Calculated properties

tetragonal LaPd2Al9 [I4_1/amd, #141]; DFT (r2SCAN); CIE 1976 lightness: 84; a* (CIELAB colour): 2; b* value: 1; chroma C*: 2
orthorhombic CaY2 [Cmcm, #63]; DFT (r2SCAN); average Bader volume of Ca: 20.9 Å3; average Bader volume of Y: 43.6 Å3